Compound & Space group & Functional & Result \\
\hline
triclinic Y6IrBr10 & P-1, triclinic & r²SCAN+rVV10 & number of electrons in occupied 4d states per Y atom 1.8; band center ε_4d − E_VBM of occupied Y states -3.32 eV; number of electrons in occupied 5d states per Ir atom 7.8; band center ε_5d − E_VBM of occupied Ir states -3.09 eV; number of electrons in occupied 4p states per Br atom 5.4; band center ε_4p − E_VBM of occupied Br states -5.18 eV \\
trigonal ordered Rb0.5K1.5TeO3 & P321, trigonal & DFT-r2SCAN & number of electrons in occupied 4p states per Rb atom 6.0; band center ε_4p − E_VBM of occupied Rb states -9.10 eV; number of electrons in occupied 3p states per K atom 6.0; band center ε_3p − E_VBM of occupied K states -11.72 eV; number of electrons in occupied 5s states per Te atom 1.2; band center ε_5s − E_VBM of occupied Te states -7.92 eV \\
triclinic C13H11NO & P-1, triclinic & r²SCAN+rVV10 & number of electrons in occupied 2p states per C atom 2.8; band center ε_2p − E_VBM of occupied C states -4.64 eV; number of electrons in occupied 1s states per H atom 0.7; band center ε_1s − E_VBM of occupied H states -5.82 eV; number of electrons in occupied 2p states per O atom 4.7; band center ε_2p − E_VBM of occupied O states -3.05 eV \\
orthorhombic Pd4Bi & Imma, orthorhombic & DFT-r2SCAN & number of electrons in occupied 4d states per Pd atom 9.4; occupied Pd 4d band centre relative to EF -2.59 eV; number of electrons in occupied 6s states per Bi atom 1.7; occupied Bi 6s band centre relative to EF -11.28 eV; number of electrons in occupied 6p states per Bi atom 2.9; occupied Bi 6p band centre relative to EF -4.45 eV \\
orthorhombic HfRu4Ga3 & Pmmm, orthorhombic & DFT-r2SCAN & number of electrons in occupied 4p states per Ga atom 2.1; occupied Ga 4p band centre relative to EF -3.69 eV \\
monoclinic ordered Cs0.5Li0.5CdCl3 & C2/c, monoclinic & r²SCAN+rVV10 & number of electrons in occupied 5p states per Cs atom 6.0; band center ε_5p − E_VBM of occupied Cs states -5.67 eV; number of electrons in occupied 4d states per Cd atom 10; band center ε_4d − E_VBM of occupied Cd states -6.62 eV; number of electrons in occupied 3p states per Cl atom 5.7; band center ε_3p − E_VBM of occupied Cl states -1.14 eV \\
Ca2InOsO6 & P21/c & DFT-r2SCAN & number of electrons in occupied 5s states per In atom 0.5; band center ε_5s − E_VBM of occupied In states -6.80 eV; number of electrons in occupied 5p states per In atom 0.7; band center ε_5p − E_VBM of occupied In states -4.95 eV; number of electrons in occupied 5d states per Os atom 5.2; band center ε_5d − E_VBM of occupied Os states -4.43 eV \\
monoclinic Ca3Mn3(AsO4)4 & P2_1/c, monoclinic & r²SCAN+U & number of electrons in occupied 3d states per Mn atom 5.2; band center ε_3d − E_VBM of occupied Mn states -2.53 eV; number of electrons in occupied 4s states per As atom 0.5; band center ε_4s − E_VBM of occupied As states -9.33 eV; number of electrons in occupied 4p states per As atom 1.2; band center ε_4p − E_VBM of occupied As states -5.74 eV \\
Sr5IrAu & C2/c & DFT-r2SCAN & number of electrons in occupied 5d states per Ir atom 9.0; occupied Ir 5d band centre relative to EF -1.77 eV; number of electrons in occupied 5d states per Au atom 9.9; occupied Au 5d band centre relative to EF -4.63 eV \\
LaRh2SnSb & P4/nmm & DFT-r2SCAN & number of electrons in occupied 5p states per Sb atom 3.3; occupied Sb 5p band centre relative to EF -3.82 eV \\
tetragonal Mn3GeC & I4/mcm, tetragonal & DFT-r2SCAN & number of electrons in occupied 2p states per C atom 3.5; occupied C 2p band centre relative to EF -4.82 eV \\
orthorhombic CaInBi & Pnma, orthorhombic & r²SCAN+rVV10 & number of electrons in occupied 5s states per In atom 1.4; occupied In 5s band centre relative to EF -5.32 eV; number of electrons in occupied 5p states per In atom 2.0; number of electrons in occupied 6s states per Bi atom 1.8; occupied Bi 6s band centre relative to EF -11.10 eV; number of electrons in occupied 6p states per Bi atom 4.1 \\
orthorhombic Mg3Pt2In & Cmmm, orthorhombic & DFT-r2SCAN & number of electrons in occupied 5d states per Pt atom 9.4; occupied Pt 5d band centre relative to EF -3.22 eV; number of electrons in occupied 5s states per In atom 1.4; occupied In 5s band centre relative to EF -6.37 eV; number of electrons in occupied 5p states per In atom 3.1; occupied In 5p band centre relative to EF -3.36 eV \\
tetragonal YRh3As & I4mm, tetragonal & DFT-r2SCAN & number of electrons in occupied 4d states per Y atom 1.9; occupied Y 4d band centre relative to EF -2.51 eV; number of electrons in occupied 4d states per Rh atom 8.3; occupied Rh 4d band centre relative to EF -2.44 eV; number of electrons in occupied 4s states per As atom 1.5; occupied As 4s band centre relative to EF -12.39 eV \\
monoclinic indium sulphide & C2/m, monoclinic & DFT-r2SCAN & number of electrons in occupied 5s states per In atom 0.9; band center ε_5s − E_VBM of occupied In states -5.55 eV; number of electrons in occupied 5p states per In atom 1.5; number of electrons in occupied 3p states per S atom 4.6; band center ε_3p − E_VBM of occupied S states -1.93 eV \\
hexagonal Hf2PtP2 & P6_3/mmc, hexagonal & DFT-r2SCAN & number of electrons in occupied 5d states per Hf atom 3.1; occupied Hf 5d band centre relative to EF -3.50 eV; number of electrons in occupied 5d states per Pt atom 8.7; occupied Pt 5d band centre relative to EF -5.19 eV; number of electrons in occupied 3p states per P atom 3.8; occupied P 3p band centre relative to EF -5.01 eV \\
rhombohedral RbBa3SbO6 & R-3c, rhombohedral & DFT-r2SCAN & number of electrons in occupied 4p states per Rb atom 5.9; band center ε_4p − E_VBM of occupied Rb states -9.44 eV; number of electrons in occupied 5p states per Ba atom 5.9; band center ε_5p − E_VBM of occupied Ba states -10.80 eV; number of electrons in occupied 5s states per Sb atom 0.8; band center ε_5s − E_VBM of occupied Sb states -6.85 eV \\
Gd2O2IBr & P4mm & r²SCAN+rVV10 & number of electrons in occupied 5p states per I atom 5.3; band center ε_5p − E_VBM of occupied I states -1.41 eV; number of electrons in occupied 4p states per Br atom 5.4; band center ε_4p − E_VBM of occupied Br states -2.08 eV \\
monoclinic Cs2Y2UTe6 & C2/m, monoclinic & r²SCAN+rVV10 & number of electrons in occupied 5p states per Cs atom 6.0; band center ε_5p − E_VBM of occupied Cs states -8.71 eV; number of electrons in occupied 4d states per Y atom 1.8; number of electrons in occupied 6d states per U atom 2.4; number of electrons in occupied 5f states per U atom 2.9; band center ε_5f − E_VBM of occupied U states -0.48 eV \\
monoclinic Sr2Au5Sn2 & C2/m, monoclinic & DFT-r2SCAN & number of electrons in occupied 5d states per Au atom 9.7; occupied Au 5d band centre relative to EF -4.71 eV; number of electrons in occupied 5s states per Sn atom 1.7; occupied Sn 5s band centre relative to EF -7.47 eV; number of electrons in occupied 5p states per Sn atom 3.1; occupied Sn 5p band centre relative to EF -3.38 eV \\
cubic Y4Mn7Ge6 & Im-3m, cubic & DFT-r2SCAN & number of electrons in occupied 4p states per Ge atom 3.3; occupied Ge 4p band centre relative to EF -3.11 eV \\
Ba2(PO4)I & P21/c & DFT-r2SCAN & number of electrons in occupied 5p states per Ba atom 5.9; band center ε_5p − E_VBM of occupied Ba states -10.56 eV; number of electrons in occupied 3p states per P atom 1.0; band center ε_3p − E_VBM of occupied P states -4.63 eV; number of electrons in occupied 2p states per O atom 5.2; band center ε_2p − E_VBM of occupied O states -2.35 eV \\
monoclinic cadmium phosphinate & C2/c, monoclinic & r²SCAN+rVV10 & number of electrons in occupied 2p states per O atom 5.1; band center ε_2p − E_VBM of occupied O states -2.40 eV \\
trigonal Ni2ZnIn2 & P-3m1, trigonal & DFT-r2SCAN & number of electrons in occupied 3d states per Ni atom 9.0; occupied Ni 3d band centre relative to EF -1.65 eV; number of electrons in occupied 3d states per Zn atom 10; occupied Zn 3d band centre relative to EF -7.22 eV; number of electrons in occupied 5s states per In atom 1.2; occupied In 5s band centre relative to EF -6.13 eV \\